* CaYb2O4 (Pnma): a learned potential, on slabs that it relaxed and DFT didn't Wulff-averaged surface energy from slabs optimized by a machine learning interatomic potential without DFT relaxation 1.327 J/m^2, Wulff area fraction of the main facet family from slabs relaxed with a machine-learning potential but not with DFT 30 %, Wulff shape flatness (MLIP-relaxed slabs, no DFT relaxation) 1.09, Wulff shape elongation (MLIP-relaxed slabs, no DFT relaxation) 1.14, sphericity of the equilibrium crystal shape from slabs relaxed with a machine-learning potential rather than DFT 0.93
* ZrSnTe4 (#36): a learned potential, on slabs that it relaxed and DFT didn't Wulff-averaged surface energy from slabs optimized by a machine learning interatomic potential without DFT relaxation 0.336 J/m^2, Wulff area fraction of the main facet family from slabs relaxed with a machine-learning potential but not with DFT 39 %, Wulff shape flatness (MLIP-relaxed slabs, no DFT relaxation) 2.14, Wulff shape elongation (MLIP-relaxed slabs, no DFT relaxation) 1.71, sphericity of the equilibrium crystal shape from slabs relaxed with a machine-learning potential rather than DFT 0.78
* Ti6AuZn (#200): a learned potential, on slabs that it relaxed and DFT didn't Wulff-averaged surface energy from slabs optimized by a machine learning interatomic potential without DFT relaxation 2.33 J/m^2, Wulff area fraction of the main facet family from slabs relaxed with a machine-learning potential but not with DFT 42.4 %, Wulff shape flatness (MLIP-relaxed slabs, no DFT relaxation) 1, Wulff shape elongation (MLIP-relaxed slabs, no DFT relaxation) 1, sphericity of the equilibrium crystal shape from slabs relaxed with a machine-learning potential rather than DFT 0.98
* Cs3CoBr5 (#140): a learned potential, on slabs that it relaxed and DFT didn't Wulff-averaged surface energy from slabs optimized by a machine learning interatomic potential without DFT relaxation 0.21 J/m^2, Wulff area fraction of the main facet family from slabs relaxed with a machine-learning potential but not with DFT 30 %, Wulff shape flatness (MLIP-relaxed slabs, no DFT relaxation) 1, Wulff shape elongation (MLIP-relaxed slabs, no DFT relaxation) 1.27, sphericity of the equilibrium crystal shape from slabs relaxed with a machine-learning potential rather than DFT 0.94
* InSn2S4 (#65): a learned potential, on slabs that it relaxed and DFT didn't Wulff-averaged surface energy from slabs optimized by a machine learning interatomic potential without DFT relaxation 0.30 J/m^2, Wulff area fraction of the main facet family from slabs relaxed with a machine-learning potential but not with DFT 46 %, Wulff shape flatness (MLIP-relaxed slabs, no DFT relaxation) 1.362, Wulff shape elongation (MLIP-relaxed slabs, no DFT relaxation) 1.31, sphericity of the equilibrium crystal shape from slabs relaxed with a machine-learning potential rather than DFT 0.88
* GeSi2O6 (#15): a learned potential, on slabs that it relaxed and DFT didn't Wulff-averaged surface energy from slabs optimized by a machine learning interatomic potential without DFT relaxation 0.92 J/m^2, Wulff area fraction of the main facet family from slabs relaxed with a machine-learning potential but not with DFT 62 %, Wulff shape flatness (MLIP-relaxed slabs, no DFT relaxation) 1.5, Wulff shape elongation (MLIP-relaxed slabs, no DFT relaxation) 1.23, sphericity of the equilibrium crystal shape from slabs relaxed with a machine-learning potential rather than DFT 0.81
* SrAlSiN3 (#9): a learned potential, on slabs that it relaxed and DFT didn't Wulff-averaged surface energy from slabs optimized by a machine learning interatomic potential without DFT relaxation 2.07 J/m^2, Wulff area fraction of the main facet family from slabs relaxed with a machine-learning potential but not with DFT 19 %, Wulff shape flatness (MLIP-relaxed slabs, no DFT relaxation) 1.244, Wulff shape elongation (MLIP-relaxed slabs, no DFT relaxation) 1.11, sphericity of the equilibrium crystal shape from slabs relaxed with a machine-learning potential rather than DFT 0.94
* CuMnO2 (C2/m): a learned potential, on slabs that it relaxed and DFT didn't Wulff-averaged surface energy from slabs optimized by a machine learning interatomic potential without DFT relaxation 0.83 J/m^2, Wulff area fraction of the main facet family from slabs relaxed with a machine-learning potential but not with DFT 46 %, Wulff shape flatness (MLIP-relaxed slabs, no DFT relaxation) 1.72, Wulff shape elongation (MLIP-relaxed slabs, no DFT relaxation) 1.489, sphericity of the equilibrium crystal shape from slabs relaxed with a machine-learning potential rather than DFT 0.79
* BiRu2O6 (#162): a learned potential, on slabs that it relaxed and DFT didn't Wulff-averaged surface energy from slabs optimized by a machine learning interatomic potential without DFT relaxation 0.84 J/m^2, Wulff area fraction of the main facet family from slabs relaxed with a machine-learning potential but not with DFT 81 %, Wulff shape flatness (MLIP-relaxed slabs, no DFT relaxation) 1.54, Wulff shape elongation (MLIP-relaxed slabs, no DFT relaxation) 1, sphericity of the equilibrium crystal shape from slabs relaxed with a machine-learning potential rather than DFT 0.88
* RhGeTe4 (#10): a learned potential, on slabs that it relaxed and DFT didn't Wulff-averaged surface energy from slabs optimized by a machine learning interatomic potential without DFT relaxation 0.52 J/m^2, Wulff area fraction of the main facet family from slabs relaxed with a machine-learning potential but not with DFT 38 %, Wulff shape flatness (MLIP-relaxed slabs, no DFT relaxation) 1.74, Wulff shape elongation (MLIP-relaxed slabs, no DFT relaxation) 1.09, sphericity of the equilibrium crystal shape from slabs relaxed with a machine-learning potential rather than DFT 0.87
* Dy2Zr2O7 (Fd-3m): a learned potential, on slabs that it relaxed and DFT didn't Wulff-averaged surface energy from slabs optimized by a machine learning interatomic potential without DFT relaxation 1.31 J/m^2, Wulff area fraction of the main facet family from slabs relaxed with a machine-learning potential but not with DFT 100 %, Wulff shape flatness (MLIP-relaxed slabs, no DFT relaxation) 1, Wulff shape elongation (MLIP-relaxed slabs, no DFT relaxation) 1, sphericity of the equilibrium crystal shape from slabs relaxed with a machine-learning potential rather than DFT 0.927
* Ni3O4 (Cmmm): a learned potential, on slabs that it relaxed and DFT didn't Wulff-averaged surface energy from slabs optimized by a machine learning interatomic potential without DFT relaxation 1.41 J/m^2, Wulff area fraction of the main facet family from slabs relaxed with a machine-learning potential but not with DFT 39 %, Wulff shape flatness (MLIP-relaxed slabs, no DFT relaxation) 1.001, Wulff shape elongation (MLIP-relaxed slabs, no DFT relaxation) 1.08, sphericity of the equilibrium crystal shape from slabs relaxed with a machine-learning potential rather than DFT 0.91
* MgSn2O5 (#63): a learned potential, on slabs that it relaxed and DFT didn't Wulff-averaged surface energy from slabs optimized by a machine learning interatomic potential without DFT relaxation 1.23 J/m^2, Wulff area fraction of the main facet family from slabs relaxed with a machine-learning potential but not with DFT 46 %, Wulff shape flatness (MLIP-relaxed slabs, no DFT relaxation) 1.39, Wulff shape elongation (MLIP-relaxed slabs, no DFT relaxation) 1.06, sphericity of the equilibrium crystal shape from slabs relaxed with a machine-learning potential rather than DFT 0.898
* TiCuIn (#63): a learned potential, on slabs that it relaxed and DFT didn't Wulff-averaged surface energy from slabs optimized by a machine learning interatomic potential without DFT relaxation 1.67 J/m^2, Wulff area fraction of the main facet family from slabs relaxed with a machine-learning potential but not with DFT 49.1 %, Wulff shape flatness (MLIP-relaxed slabs, no DFT relaxation) 1.1, Wulff shape elongation (MLIP-relaxed slabs, no DFT relaxation) 1.06, sphericity of the equilibrium crystal shape from slabs relaxed with a machine-learning potential rather than DFT 0.95
* AgGaCr4S8 (#216): a learned potential, on slabs that it relaxed and DFT didn't Wulff-averaged surface energy from slabs optimized by a machine learning interatomic potential without DFT relaxation 0.85 J/m^2, Wulff area fraction of the main facet family from slabs relaxed with a machine-learning potential but not with DFT 60 %, Wulff shape flatness (MLIP-relaxed slabs, no DFT relaxation) 1, Wulff shape elongation (MLIP-relaxed slabs, no DFT relaxation) 1, sphericity of the equilibrium crystal shape from slabs relaxed with a machine-learning potential rather than DFT 0.94
* Sc4S3 (Cmmm): a learned potential, on slabs that it relaxed and DFT didn't Wulff-averaged surface energy from slabs optimized by a machine learning interatomic potential without DFT relaxation 0.93 J/m^2, Wulff area fraction of the main facet family from slabs relaxed with a machine-learning potential but not with DFT 66 %, Wulff shape flatness (MLIP-relaxed slabs, no DFT relaxation) 1.01, Wulff shape elongation (MLIP-relaxed slabs, no DFT relaxation) 1.04, sphericity of the equilibrium crystal shape from slabs relaxed with a machine-learning potential rather than DFT 0.82
* Hf3SnO8 (#1): a learned potential, on slabs that it relaxed and DFT didn't Wulff-averaged surface energy from slabs optimized by a machine learning interatomic potential without DFT relaxation 1.72 J/m^2, Wulff area fraction of the main facet family from slabs relaxed with a machine-learning potential but not with DFT 21 %, Wulff shape flatness (MLIP-relaxed slabs, no DFT relaxation) 1.12, Wulff shape elongation (MLIP-relaxed slabs, no DFT relaxation) 1.07, sphericity of the equilibrium crystal shape from slabs relaxed with a machine-learning potential rather than DFT 0.91
* Sc5Si6 (#65): a learned potential, on slabs that it relaxed and DFT didn't Wulff-averaged surface energy from slabs optimized by a machine learning interatomic potential without DFT relaxation 1.37 J/m^2, Wulff area fraction of the main facet family from slabs relaxed with a machine-learning potential but not with DFT 40 %, Wulff shape flatness (MLIP-relaxed slabs, no DFT relaxation) 1.003, Wulff shape elongation (MLIP-relaxed slabs, no DFT relaxation) 1.13, sphericity of the equilibrium crystal shape from slabs relaxed with a machine-learning potential rather than DFT 0.92
* EuAl2Se4 (#66): a learned potential, on slabs that it relaxed and DFT didn't Wulff-averaged surface energy from slabs optimized by a machine learning interatomic potential without DFT relaxation 0.41 J/m^2, Wulff area fraction of the main facet family from slabs relaxed with a machine-learning potential but not with DFT 65 %, Wulff shape flatness (MLIP-relaxed slabs, no DFT relaxation) 1.03, Wulff shape elongation (MLIP-relaxed slabs, no DFT relaxation) 1.63, sphericity of the equilibrium crystal shape from slabs relaxed with a machine-learning potential rather than DFT 0.85
* Li7Ba2NiN4 (#44): a learned potential, on slabs that it relaxed and DFT didn't Wulff-averaged surface energy from slabs optimized by a machine learning interatomic potential without DFT relaxation 0.77 J/m^2, Wulff area fraction of the main facet family from slabs relaxed with a machine-learning potential but not with DFT 26 %, Wulff shape flatness (MLIP-relaxed slabs, no DFT relaxation) 1.579, Wulff shape elongation (MLIP-relaxed slabs, no DFT relaxation) 1.12, sphericity of the equilibrium crystal shape from slabs relaxed with a machine-learning potential rather than DFT 0.90
* PdAsS (#198): a learned potential, on slabs that it relaxed and DFT didn't Wulff-averaged surface energy from slabs optimized by a machine learning interatomic potential without DFT relaxation 0.762 J/m^2, Wulff area fraction of the main facet family from slabs relaxed with a machine-learning potential but not with DFT 96 %, Wulff shape flatness (MLIP-relaxed slabs, no DFT relaxation) 1, Wulff shape elongation (MLIP-relaxed slabs, no DFT relaxation) 1, sphericity of the equilibrium crystal shape from slabs relaxed with a machine-learning potential rather than DFT 0.82
* cryolite-type Na3YF6 (P21/c): a learned potential, on slabs that it relaxed and DFT didn't Wulff-averaged surface energy from slabs optimized by a machine learning interatomic potential without DFT relaxation 0.44 J/m^2, Wulff area fraction of the main facet family from slabs relaxed with a machine-learning potential but not with DFT 21 %, Wulff shape flatness (MLIP-relaxed slabs, no DFT relaxation) 1.06, Wulff shape elongation (MLIP-relaxed slabs, no DFT relaxation) 1.098, sphericity of the equilibrium crystal shape from slabs relaxed with a machine-learning potential rather than DFT 0.95
* YVO3 (#62): a learned potential, on slabs that it relaxed and DFT didn't Wulff-averaged surface energy from slabs optimized by a machine learning interatomic potential without DFT relaxation 1.77 J/m^2, Wulff area fraction of the main facet family from slabs relaxed with a machine-learning potential but not with DFT 56 %, Wulff shape flatness (MLIP-relaxed slabs, no DFT relaxation) 1.01, Wulff shape elongation (MLIP-relaxed slabs, no DFT relaxation) 1.035, sphericity of the equilibrium crystal shape from slabs relaxed with a machine-learning potential rather than DFT 0.94
* TiSn4O10 (P-1): a learned potential, on slabs that it relaxed and DFT didn't Wulff-averaged surface energy from slabs optimized by a machine learning interatomic potential without DFT relaxation 1.55 J/m^2, Wulff area fraction of the main facet family from slabs relaxed with a machine-learning potential but not with DFT 24 %, Wulff shape flatness (MLIP-relaxed slabs, no DFT relaxation) 1.11, Wulff shape elongation (MLIP-relaxed slabs, no DFT relaxation) 1.25, sphericity of the equilibrium crystal shape from slabs relaxed with a machine-learning potential rather than DFT 0.92
* AgZn2O(BO3) (#14): a learned potential, on slabs that it relaxed and DFT didn't Wulff-averaged surface energy from slabs optimized by a machine learning interatomic potential without DFT relaxation 0.725 J/m^2, Wulff area fraction of the main facet family from slabs relaxed with a machine-learning potential but not with DFT 46 %, Wulff shape flatness (MLIP-relaxed slabs, no DFT relaxation) 1.05, Wulff shape elongation (MLIP-relaxed slabs, no DFT relaxation) 1.01, sphericity of the equilibrium crystal shape from slabs relaxed with a machine-learning potential rather than DFT 0.87
* stannite Cu2HgGeTe4: a learned potential, on slabs that it relaxed and DFT didn't Wulff-averaged surface energy from slabs optimized by a machine learning interatomic potential without DFT relaxation 0.48 J/m^2, Wulff area fraction of the main facet family from slabs relaxed with a machine-learning potential but not with DFT 29 %, Wulff shape flatness (MLIP-relaxed slabs, no DFT relaxation) 1.17, Wulff shape elongation (MLIP-relaxed slabs, no DFT relaxation) 1, sphericity of the equilibrium crystal shape from slabs relaxed with a machine-learning potential rather than DFT 0.96
* Cu2HgSnS4 (I-42m), face: (0 0 1): a learned potential, on slabs that it relaxed and DFT didn't Wulff-averaged surface energy from slabs optimized by a machine learning interatomic potential without DFT relaxation 0.54 J/m^2, Wulff area fraction of the main facet family from slabs relaxed with a machine-learning potential but not with DFT 46 %, Wulff shape flatness (MLIP-relaxed slabs, no DFT relaxation) 1.42, Wulff shape elongation (MLIP-relaxed slabs, no DFT relaxation) 1, sphericity of the equilibrium crystal shape from slabs relaxed with a machine-learning potential rather than DFT 0.91, area fraction of {001} facets in the Wulff shape (MLIP-relaxed slabs, no DFT relaxation) 30.6 %
* Bi4HgSe7 (#12): a learned potential, on slabs that it relaxed and DFT didn't Wulff-averaged surface energy from slabs optimized by a machine learning interatomic potential without DFT relaxation 0.37 J/m^2, Wulff area fraction of the main facet family from slabs relaxed with a machine-learning potential but not with DFT 25 %, Wulff shape flatness (MLIP-relaxed slabs, no DFT relaxation) 1.25, Wulff shape elongation (MLIP-relaxed slabs, no DFT relaxation) 1.085, sphericity of the equilibrium crystal shape from slabs relaxed with a machine-learning potential rather than DFT 0.92
* alpha-Ta: a learned potential, on slabs that it relaxed and DFT didn't Wulff-averaged surface energy from slabs optimized by a machine learning interatomic potential without DFT relaxation 2.89 J/m^2, Wulff area fraction of the main facet family from slabs relaxed with a machine-learning potential but not with DFT 59 %, Wulff shape flatness (MLIP-relaxed slabs, no DFT relaxation) 1, Wulff shape elongation (MLIP-relaxed slabs, no DFT relaxation) 1, sphericity of the equilibrium crystal shape from slabs relaxed with a machine-learning potential rather than DFT 0.96
* Cu2CdO4 (#88): a learned potential, on slabs that it relaxed and DFT didn't Wulff-averaged surface energy from slabs optimized by a machine learning interatomic potential without DFT relaxation 1.52 J/m^2, Wulff area fraction of the main facet family from slabs relaxed with a machine-learning potential but not with DFT 19 %, Wulff shape flatness (MLIP-relaxed slabs, no DFT relaxation) 1, Wulff shape elongation (MLIP-relaxed slabs, no DFT relaxation) 1.16, sphericity of the equilibrium crystal shape from slabs relaxed with a machine-learning potential rather than DFT 0.963